{"compound": "a shorted capacitor of polar (Pca21) Hf0.5Zr0.5O2 (001) between Ta-ended TaC(111) electrodes", "system": "8 cation planes thick, ordered alloy, rock-salt TaC strained to fit the film, abrupt single-domain model, polarization counted from cubic fluorite, polarized from bottom to top, with one O moved from the film's outermost layer into the electrode at the bottom interface, one per 79 Å², neutral cell", "method": "r²SCAN+rVV10", "remark": "not checked against measurements", "number of electrons that the defect gives the bottom electrode's own atoms (Bader)": -0.11, "number of electrons that the defect gives the top electrode's own atoms (Bader)": -0.12, "Bader charge of the moved O [e]": -1.30, "depth of the moved O past the electrode's first metal plane [Å]": 2.05}